First-principles data

With HSE06 on r²SCAN geometries, we obtain for an In atom (bonded to 5 O; to 6 O without the defect; 2.65 Å from the defect) at an O vacancy holding one H (charge -1; as H on metal; the missing O was bonded to 2 In and 1 Ga; nearest metals Ga at 1.7 Å, In at 2.6 Å, Ga at 3.2 Å, Zn at 3.3 Å and In at 3.5 Å) in amorphous InGaZnO4 of low density (4.75 g/cm³) (remark: such values missed their lab check, which had only other elements; a learned potential made the glass; it may ionize in a larger cell; metals trap two of the electrons, and in HSE06 such forms are almost never as stable as charge +1) a ¹¹⁵In NQCC (C_Q) of 359 MHz.